Calculated properties

- Sr2PtGa in R3m: r2SCAN hyperbolic bandwidth 0.00 eV, C*ab 7, CIE L* 75, a* (CIE 1976 L*a*b*) 6, CIE 1976 colour parameter b* 3, lowest plasma energy ħω_p over all polarisations 3.76 eV